Calculated properties

the aqueous Ti(OH)₂F-OTi(OH)₃ + H₂O₂ reaction (Ti–O cleaved, etchant O–O bond preserved, TiO₂ cluster model) (explicit solvation by 3 further H2O, 1 mol dm⁻³ etchant, mechanism in which the metal first coordinates the new ligand) was studied in ωB97M-V/C-PCM//B3LYP-D4 (remark: this method missed its lab check; includes the metal's uptake of water; the metal may hold too few waters; forms with a further bridge, which can be much lower, were left out), where its free energy of the H-transfer transition state TS4 relative to the isolated reactants at 25 °C equals -1.3 kJ mol⁻¹, its Gibbs energy of the fourth intermediate relative to the separated reactants (with the bond whole and a new group other than water on the metal, 25 °C) equals -47.1 kJ/mol, its ΔG of TS5 (Ti–O cleavage) vs. separated reactants at 25 °C equals -14.8 kJ mol⁻¹ and its Gibbs free energy of the product complex relative to the separated reactants at 25 °C equals -19.1 kJ mol⁻¹. the aqueous YCl₂(H₂O)-OY(OH)₂(H₂O) + H₂O₂ reaction (Y–O cleaved, etchant O–O bond preserved, Y₂O₃ cluster model) (explicit solvation by 3 further H2O, 1 mol dm⁻³ etchant, mechanism in which the metal first coordinates the new ligand) was studied in ωB97M-V/SMD//B3LYP-D4 (remark: this method missed its lab check; includes the metal's uptake of water; the metal may hold too few waters; forms with a further bridge, which can be much lower, were left out), where its free energy of the Y–O bond-breaking transition state TS4 relative to the isolated reactants at 25 °C equals -54.1 kJ mol⁻¹ and its Gibbs free energy of the product complex relative to the separated reactants at 25 °C equals -64.4 kJ mol⁻¹. the aqueous cleavage of the Ti-O bond of Ti(OH)3-OTi(OH)3 (a cluster model of TiO2) by H3PO4 (3 further explicit waters, etchant at 1 mol/L, a path on which the metal first binds the new group) was studied in LC-ωPBE-D3(BJ)/SMD//B3LYP-D4 (remark: this method missed its lab check; in ωB97M-V/SMD it lies below a neighboring minimum, so is no barrier from that side; includes the metal's uptake of water; the metal may hold too few waters; forms with a further bridge, which can be much lower, were left out), where its free energy of the Ti–O bond-breaking transition state TS4 relative to the isolated reactants at 25 °C equals 6.1 kJ mol⁻¹. water attack facilitated by H₃PO₄(aq) on the SiN_x model cluster Si(NH₂)₃-NH₂ with rupture of the Si–N bond (1 M etchant, 3 more waters treated explicitly, associative channel) was studied in ωB97M-V/SMD//B3LYP-D4 (remark: this method missed its lab check), where its free energy of the Si–N bond-breaking transition state TS4 relative to the isolated reactants at 25 °C equals -38.8 kJ mol⁻¹ and its Gibbs free energy of the product complex relative to the separated reactants at 25 °C equals -129.2 kJ mol⁻¹. the aqueous Zr(OH)₂F-OZr(OH)₃ + HF + H₃O⁺ reaction (Zr–O cleavage, ZrO₂ cluster model) (via initial addition of the incoming ligand to the metal, 1 M etchant as a preformed complex, 3 added explicit waters) was studied in ωB97M-V/SMD//B3LYP-D4 (remark: this method missed its lab check; includes the metal's uptake of water; the metal may hold too few waters; forms with a further bridge, which can be much lower, were left out), where its free energy of the Zr–O bond-breaking transition state TS4 relative to the isolated reactants at 25 °C equals -124.7 kJ mol⁻¹ and its Gibbs free energy of the product complex relative to the separated reactants at 25 °C equals -145.3 kJ mol⁻¹. Within PBE0-D3(BJ)/SMD//B3LYP-D4, the wet-etch step in which aqueous HF₂⁻ breaks the SiF-Si dimer backbond of the H-capped Si9 cage cut from Si(100) (1 M etchant, 3 more waters treated explicitly, associative channel) (remark: this method missed its lab check; in ωB97M-V/SMD it lies below a neighboring minimum, so is no barrier from that side) is found to have a Gibbs free energy of the fourth transition state (2 H transfers) relative to the separated reactants at 25 °C of 60.1 kJ mol⁻¹. Within LC-ωPBE-D3(BJ)/SMD//B3LYP-D4, the rupture of the Si–N linkage of Si(NH₂)₃–NHSiF₃ (a molecular model of silicon nitride) by HF and H₃O⁺ acting together in water (3 extra explicit H2O, [preassociated etchant] = 1 M, associative mechanism) (remark: this method missed its lab check) is found to have a Gibbs energy change from the isolated reactants to the fourth transition state (silicon–fluorine bond formation) at 25 °C of -61.5 kJ mol⁻¹, a Gibbs free energy of the fourth intermediate (adduct) relative to the separated reactants at 25 °C of -167.2 kJ mol⁻¹, a Gibbs free energy of the fifth transition state (2 H transfers) relative to the separated reactants at 25 °C of -81.1 kJ mol⁻¹, a relative free energy ΔG of the adduct IM5 at 25 °C (separated reactants taken as zero) of -96.1 kJ mol⁻¹, a ΔG‡ of the Si-N bond-breaking transition state TS6 with respect to the separated reactants at 25 °C of -88.5 kJ mol⁻¹ and a Gibbs free energy of the product complex relative to the separated reactants at 25 °C of -186.4 kJ mol⁻¹. Within ωB97M-V/C-PCM//B3LYP-D4, the attack of HF(aq) that breaks the Si–N bond of SiF₃-NH₂ (a cluster representing silicon nitride) (1 M etchant, 3 more waters treated explicitly, associative channel) (remark: this method missed its lab check) is found to have a Gibbs energy of the fourth transition state relative to the separated reactants (Si-N breaks and 3 H transfers, 25 °C) of 1.7 kJ/mol and a Gibbs free energy of the product complex relative to the separated reactants at 25 °C of -93.9 kJ mol⁻¹. the reaction of SiH(NH₂)₂-NHSiH₃ (H-rich nitride or polysilazane model cluster) with liquid water to break the Si–N bond (+3 explicit H2O, pure H2O, associative) was studied in PBE0-D3(BJ)/SMD//B3LYP-D4 (remark: this method missed its lab check), where its free energy of the Si–N bond-breaking transition state TS4 relative to the isolated reactants at 25 °C equals 10.1 kJ mol⁻¹ and its Gibbs free energy of the product complex relative to the separated reactants at 25 °C equals -46.4 kJ mol⁻¹. aqueous Si-O scission with HF₂⁻ as the etching species (SiF₃-OSi(OH)₂F cluster for SiO₂) (1 M etchant, 3 more waters treated explicitly, associative channel) was studied in ωB97M-V/C-PCM//B3LYP-D4 (remark: this method missed its lab check), where its free energy of the Si–O bond-breaking transition state TS4 relative to the isolated reactants at 25 °C equals -34.0 kJ mol⁻¹ and its Gibbs free energy of the product complex relative to the separated reactants at 25 °C equals -49.9 kJ mol⁻¹. Within ωB97M-V/C-PCM//B3LYP-D4, water attack facilitated by H₃PO₄(aq) on the SiN_x model cluster Si(NH₂)₃-N(SiH₃)₂ with rupture of the Si–N bond (1 M etchant, 3 more waters treated explicitly, associative channel) (remark: this method missed its lab check) is found to have a Gibbs energy of the fourth transition state relative to the separated reactants (Si-O forms and H transfer, 25 °C) of 18.2 kJ/mol, a Gibbs free energy of the fourth intermediate (adduct) relative to the separated reactants at 25 °C of -69.6 kJ mol⁻¹, a Gibbs energy of the hydrogen-transfer transition state TS5 referenced to infinitely separated reactants at 25 °C of -21.5 kJ mol⁻¹, a relative free energy ΔG of the adduct IM5 at 25 °C (separated reactants taken as zero) of -21.4 kJ mol⁻¹, a ΔG‡ of the Si-N bond-breaking transition state TS6 with respect to the separated reactants at 25 °C of 10.4 kJ mol⁻¹ and a Gibbs free energy of the product complex relative to the separated reactants at 25 °C of -70.7 kJ mol⁻¹. Si–N bond cleavage by aqueous HF₂⁻ in the silicon nitride cluster model Si(NH₂)₃-NHSi(NH₂)₃ (1 M etchant, 3 more waters treated explicitly, associative channel) was studied in r2SCAN-D4/SMD//B3LYP-D4 (remark: this method missed its lab check), where its free energy of the Si–N bond-breaking transition state TS4 relative to the isolated reactants at 25 °C equals 3.3 kJ mol⁻¹ and its Gibbs free energy of the product complex relative to the separated reactants at 25 °C equals -60.2 kJ mol⁻¹.